compound & symmetry & case & theory & remark & result \\
\hline
GaP & - & $\mathrm{N_{P}}$–$\mathrm{Vac_{Ga}}$ center, charge -1, spin 1, about C3v symmetry, nucleus: Ga with 4 P at 2.36 to 2.37 Å, 4.64 Å from the atom with the most spin, mean of 3 alike & HSE06 hybrid DFT & - & net unpaired spin inside the atomic Voronoi polyhedron -0.001 electrons; local s-channel spin population (PAW-sphere projection) -0.001 electrons; l = 1 component of the spin population in the atom's PAW sphere -0.002 electrons; atomic d spin population ρ$_d$ (PAW sphere) 0.001 electrons \\
amorphous ternary oxide containing indium and zinc in a mole ratio of 1 to 1 & - & O atom (bonded to 2 In and 2 Zn; 2.63 Å from the defect) at interstitial H (charge +1; as a hydroxyl; nearest metals Zn at 2.3 Å, Zn at 2.3 Å, Zn at 2.6 Å, Zn at 2.9 Å and In at 3.0 Å) & LAK on r²SCAN geometries & such values missed their lab check; a learned potential made the glass & ¹⁷O quadrupole coupling C_Q (eQV_zz/h) -1.30 MHz \\
4H-SiC & - & $\mathrm{Sc_{Si}}$, 4H polytype, charge 0, spin 1/2, on the quasi-cubic site of Si, about Cs symmetry, nucleus: C with 3 Si at 1.86 to 1.88 Å and 1 Sc at 2.16 Å, with the most spin & r²SCAN on HSE06 geometries & - & net unpaired spin inside the atomic Voronoi polyhedron 0.468 electrons \\
silanol-terminated alpha-cristobalite SiO$_2$ (101) surface, 4.9 OH nm⁻², all single silanols & - & etch step (*NH)3SiF + HF(g) + HF(g) → (*NH)2SiF2 + *NH2 + HF(g) (HF breaking the Si-N back bond, with a second HF as the proton's relay; NH in place of three of the site's O neighbours), cell area 1.63 nm² & ωB97M-V//r²SCAN+rVV10 & r2SCAN+rVV10 missed its lab check on barriers; a higher saddle may lie on the way; the saddle covers only a later part of the step & activation energy from the adsorbed state 0.40 eV; transition-state energy vs. reactants at infinite separation -0.54 eV \\
Pt at an W site in a-Ta$_{40}$W$_{35}$Si$_{25}$ & - & mean across local environments, one per site & r2SCAN meta-GGA & not checked against measurements; a learned potential made the glass; only 1 site gave a value; sites were chosen for an easy hop of the host's atom & defect-pair binding energy with a neighbouring V_W (positive: attractive, negative: repulsive) 0.33 eV; barrier to jump into a neighbouring W vacancy 2.49 eV; vacancy-assisted diffusion activation energy measured from the W self-diffusion value (difference of migration barriers, less the binding to the vacancy) -0.61 eV \\
chlorine-doped 2H-WSe$_2$ (P63/mmc) at a doping level of 3.2×10²⁰ atoms/cm³ (1% Se-site substitution) & - & ordered uncharged dopants in a bulk layered crystal, r2SCAN+rVV10-optimized lattice of the undoped material, spin-orbit effects ignored & TASK on r²SCAN+rVV10 geometries & not checked against measurements & number of free electrons donated by each dopant atom 1 \\
rearranged form of bare monoclinic ZrO2(001) & - & recoil ejection of O from the surface, kick along the outward normal to the O atom, which has 2 O-Zr bonds to the surface and is outermost, 1.07 nm² cell at 0 K & r2SCAN meta-GGA & - & ⟨d(O-Zr)⟩ to the surface before the kick 1.96 Å; net Bader charge of the kicked oxygen atom prior to recoil -1.21 e; mean Bader charge on the bonded Zr neighbors before the kick 2.58 e \\
AlSb & - & $\mathrm{La_{Al}}$, charge-neutral defect, La relaxed from the lattice site to an interstitial-like position next to a vacancy & DFT (PBEsol) & - & d(La–Sb) for the 3 closest Sb neighboring La or its starting site 3.00 Å; La–Sb stretching force constant for the 3 nearest Sb atoms among the neighbors of La and of its initial site 5.7 eV/Å²; d(La–Al) for the 3 closest Al neighboring La or its starting site 3.39 Å; La–Al stretching force constant for the 3 nearest Al atoms among the neighbors of La and of its initial site 1.4 eV/Å²; lanthanum–antimony separation for the 4th closest Sb in the combined coordination environment of La and its unrelaxed site 3.59 Å; La–Sb bond-stretching force constant (4th closest Sb atom among the neighbours of La and of its original site) 0.3 eV/Å² \\
isolated Cr adatom on Pd(111) at an A step (square microfacet) & - & - & transition-state theory on PBEsol & the same calculation in r2SCAN+rVV10 missed its lab check on barriers; only a scale, as the barrier is under 3 kT & intralayer hop rate per path on the terrace, 25 °C 1.1e+11 s⁻¹; intralayer hop rate per path on the terrace, 100 °C 2e+11 s⁻¹; intralayer hop rate per path on the terrace, 250 °C 4e+11 s⁻¹; intralayer hop rate per path on the terrace, 400 °C 5.9e+11 s⁻¹ \\
fluorinated monoclinic HfO2(-111), with 18.3 F per nm² & - & O atom (bonded to C and Si, and to Hf of the surface; one of 2 alike) of intact adsorbed Si(OEt)4, coverage 0.76 per nm² & HSE06 ΔSCF on r²SCAN+rVV10 geometries & its lab check passed, but had no case like this; the surface is metastable, as it has a lower form; a bond of the surface opens & O 1s binding energy (referenced to the vacuum level of the adsorbate-free surface, calibrated to one measured line) 540.04 eV; O 1s binding energy shift relative to the substrate peak 2.10 eV \\
Al$_2$O$_3$(0001) (α phase, clean surface) & - & etch step PF3(g) → F (on 1 Al) + PF2 (on 1 Al and 1 O), with the surface's Al-O parted (PF3 breaking its P-F bond), in-plane cell area of 1.37 nm² & transition-state theory on RPBE//r²SCAN+rVV10 & not checked against measurements & common logarithm of the rate in s⁻¹ per empty site for crossing the barrier from the gas at 1 Torr and 250 °C -3.2; common logarithm of the rate in s⁻¹ per empty site for crossing the barrier from the gas at 1 Torr and 600 °C -1.5 \\
amorphous Ga-Zn oxide (Ga:Zn = 5:1) & - & Zn atom (bonded to 5 O at 1.95 to 2.49 Å), defect-free, quenched sample 8 & r²SCAN with semicore states & such values missed their lab check; a learned potential made the glass; the sign means little, as η is near 1 & ⁶⁷Zn quadrupolar coupling constant C_Q 17.8 MHz \\
the gas-phase protolysis VCl4 + HCOOH → V(HCOO)Cl3 + HCl & - & - & PW6B95-D3(BJ)//ωB97X-D3(BJ) & the same calculation in ωB97M-V missed its lab check on transition metals' reaction enthalpies & heat of reaction ΔH at 298 K 21.6 kJ mol⁻¹ \\
a-InGaZnO$_4$ (cooling rate 3 K/ps) & - & Zn atom (with a share of the trapped electrons; neighbours O at 1.98, 2.01 and 2.08 Å; nearest metal Ga at 2.50 Å; 1.42 Å from the defect) at an O vacancy with one H 2.4 Å away (charge -1; as H on metal; the missing O was bonded to 2 Ga and 1 Zn; the metals nearest to the vacant site are Zn at 1.4 Å, Ga at 1.4 Å, Ga at 2.0 Å, Zn at 3.4 Å and Zn at 3.7 Å) & LAK on r²SCAN geometries & such values missed their lab check; a learned potential made the glass; it may ionize in a larger cell; metals trap two of the electrons, and in HSE06 such forms are almost never as stable as charge +1 & ⁶⁷Zn quadrupolar coupling constant C_Q -14.2 MHz; electric field gradient asymmetry parameter 0.21 \\
reaction Co(CO)3(NO)(g) + 2 SiH3N(CH3)2(g) → CoSi2(s) + HN(CH3)2(g) + HCN(g) + 4 CO(g) + 7/2 H2(g) + NH3(g) & - & - & ωB97M(2) with measured sublimation enthalpies and rev-vdW-DF2's formation energy of the solid & the same calculation in ωB97M-V missed its lab check & heat of reaction at 298 K (ΔH) 2.25 eV \\
reaction Ru(C6H6)(tmm)* → Ru(CH2C(CH)CH2)(C6H6)* + H* on Ru(0001) precovered with 7.5 NH per nm² & - & 1.59 nm² cell, tmm: trimethylenemethane & harmonic transition-state theory on RPBE//rev-vdW-DF2 & the layer has a lower arrangement that the search missed; any barrier to entering the layer is left out; may be too fast, as any rise to the separated fragments isn't counted & log10 γ (reaction probability per gas-phase collision with the surface, no blocking by the layer, 300 °C) -19.7 \\
anatase TiO$_2$:Sc,Li (1 Sc replacing Ti, 1 interstitial Li, 16-formula-unit cell) & - & lowest-energy config. found, stress = 0, s.g. Pmm2 & DFT (PBEsol) & not checked against measurements & lowest non-acoustic phonon frequency at the gamma point (49-atom cell, LO-TO splitting omitted) 50 cm^-1; frequency of the hardest optical Γ mode in the 49-atom cell with no LO-TO correction 813 cm^-1 \\
SiCl$_4$(ad) → SiCl$_3$(ad) + Cl(ad) on Ni/Si-terminated NiSi(111) precovered with CO at 6.9 × 10¹⁴ cm⁻² & - & A = 1.16 nm² & harmonic transition-state theory on RPBE//rev-vdW-DF2 & the surface itself rearranges; may be too fast, as any rise to the separated fragments isn't counted & log10 γ (reaction probability per gas-phase collision with the surface, no blocking by the layer, 300 °C) -30.1 \\
β-Ga$_2$O$_3$ & - & $\mathrm{Bi_{Ga}}$, Ga site, CN = 6 (O), d$_{avg}$ = 2.00 Å, M = 0 μB (q = +2), 1 μB (q = +1) & HISS & - & mass-weighted structural difference ΔQ = (Σ m$_i$ ΔR_i²)^½ between charge states +2 and +1 2.13 amu^½ Å; maximum atomic displacement between charge states +2 and +1 0.16 Å \\
pre-reactive complex in the gas-phase reaction of Ti(CH$_3$)Cl$_3$ with CH$_3$CH(CH$_3$)OH forming Ti(CH$_3$CH(CH$_3$)O)(CH$_3$)Cl$_2$ and HCl & - & singlet spin state & PBE0-D3(BJ)//ωB97X-D3(BJ) & not checked against measurements & ΔH_298 with respect to the isolated reactants -48.7 kJ mol⁻¹ \\
HCHO adsorbed on Rh(111) precovered with 1.9 (Cp) per nm² & - & 1.57 nm² cell & rev-vdW-DF2 & - & q$_{Bader}$(ads) -0.50 e; ΔΦ (after minus before adsorption) -0.01 eV; maximum harmonic vibrational wavenumber of the adsorbate 2951 cm^-1 \\
Hf & P6$_3$/mmc & vacancy-trapped boron, vacancies in thermal equilibrium, B$_2$H$_6$ and H$_2$ partial pressures of 1 bar each, neglecting compound formation & r²SCAN+rVV10 on rescaled r²SCAN geometries & not checked against measurements; a site further from the vacancy may bind it more & log10 of the equilibrium concentration of dissolved B in atoms per host atom at 100 °C -19.9; log10 of the equilibrium concentration of dissolved B in atoms per host atom at 400 °C -8.4; log10 of the equilibrium concentration of dissolved B in atoms per host atom at 800 °C -2.9 \\
added Rh atom in a-Al$_3$O$_3$N & - & charge state 0, averaged over cells & r²SCAN+rVV10 on r²SCAN geometries & not checked against measurements; a learned potential made the glass & barrier to diffuse 10 Å from its lowest-energy site 2.02 eV \\
the reaction CH4* → CH3* + H* on Al/Co-terminated CoAl(110) precovered with 7.7 CH3 per nm² & - & 0.91 nm² cell & rev-vdW-DF2 & this method missed its lab check on clean surfaces' barriers; the program warned about an electronic state; the barrier may be too high, as the path starts above the reactants' lowest state & activation barrier for the back reaction starting from separately adsorbed products 0.52 eV \\
bixbyite In$_2$O$_3$ & - & $\mathrm{Mo_{In}}$–$\mathrm{O_{i}}$ center, charge 0, C1 symmetry, local vibrational mode: the highest of 6 & RPBE at r²SCAN's lattice & its lab check passed, but had no case like this & harmonic frequency ω 785 cm^-1 \\
a free-standing (100) film of 6 cation layers cut from antipolar orthorhombic (Pbca) Hf0.5Zr0.5O2 & - & indexed on a 10.0 × 5.2 × 5.1 Å cell, Hf and Zr in alternate planes, with 1 HCl taken up on each face per 27 Å² cell & r²SCAN+rVV10 & not checked against measurements & interlayer separation Δz between cation planes 1 and 2 (plane 1 at the surface, two-face average) 2.321 Å; interlayer separation Δz between cation planes 2 and 3 (plane 1 at the surface, two-face average) 2.701 Å; interlayer separation Δz between cation planes 3 and 4 (plane 1 at the surface, two-face average) 2.313 Å \\
the aqueous cleavage of the Si-N bond of Si(OSiH3)2(NH2)-NHSiH3 (a cluster model of silicon oxynitride) by H3PO4 with H3O⁺ & - & 3 further explicit waters, etchant at 1 mol/L, its parts already together, associative path & PBE0-D3(BJ)/SMD//B3LYP-D4 & this method missed its lab check & ΔG of the product complex vs. separated reactants (25 °C) -59.8 kJ mol⁻¹ \\
breaking of the Si-N bond of the SiN_x model cluster Si(OH)$_3$-N(SiH$_3$)$_2$ by the H$_3$PO$_4$/H$_3$O⁺ pair in water & - & 3 extra explicit H2O, [preassociated etchant] = 1 M, associative mechanism & ωB97M-V/SMD//B3LYP-D4 & this method missed its lab check; ωB97M-V's Si-N barriers are far below those from measured etch rates & gas-phase electronic contribution to the activation free energy at 25 °C -65.6 kJ mol⁻¹; solvation contribution to the Gibbs free energy of activation (implicit solvent, 25 °C) 43.3 kJ mol⁻¹; ZPE correction to the activation free energy at 25 °C 18.9 kJ mol⁻¹; ΔH$_{therm}$ contribution to ΔG‡(25 °C) -2.9 kJ mol⁻¹ \\
h-BN & P6$_3$/mmc & $\mathrm{Mg_{B}}$, defect charge 0, spin quantum number S = 1/2, quasi-C1 symmetry, lattice fixed at experiment & PBEsol on HSE06 geometries & - & sum of B atomic spin populations 0.05 electrons; sum of Mg atomic spin populations 0.01 electrons; sum of N atomic spin populations 0.94 electrons \\
the reaction (CH3)2NNH2* → N(CH3)2* + NH2* on Mo(110) precovered with 5.3 Br per nm² & - & 1.12 nm² cell & RPBE//rev-vdW-DF2 & the layer rearranges into a higher form than its reference, and a lower one may exist; the reactant is unbound in this method, so this means little & energy barrier for the surface reaction from the adsorbed initial state 0.50 eV \\
polar Pca2_1 Hf$_{0.5}$Zr$_{0.5}$O$_2$(001) slab between the Ti faces of two TiN(111) electrodes shorted together & - & 8 cation planes thick, ordered alloy, rock-salt TiN strained to fit the film, abrupt single-domain model, polarization counted from cubic fluorite, with 1/2 H added for each outermost cation at its top interface, polarized toward the top interface, planes counted from the interface that the polarization points away from & r²SCAN+rVV10 & not checked against measurements & out-of-plane polar off-centering of cations relative to anions in cation plane 2 0.30 Å; out-of-plane polar off-centering of cations relative to anions in cation plane 3 0.30 Å; out-of-plane polar off-centering of cations relative to anions in cation plane 4 0.31 Å; out-of-plane polar off-centering of cations relative to anions in cation plane 5 0.31 Å; out-of-plane polar off-centering of cations relative to anions in cation plane 6 0.31 Å; out-of-plane polar off-centering of cations relative to anions in cation plane 7 0.31 Å \\
rutile GeO$_2$ & - & $\mathrm{Zn_{Ge}}$, charge -1, spin 1/2, about D2h symmetry, nucleus: Zn with 6 O at 1.95 to 2.02 Å, part of the defect and with the most spin & HSE06 hybrid DFT & the isotropic part lacks core polarization & a$_{iso}$(⁶⁷Zn) -70.2 MHz; axial hyperfine parameter b(⁶⁷Zn) (where A∥ = a + 2b) -25.2 MHz \\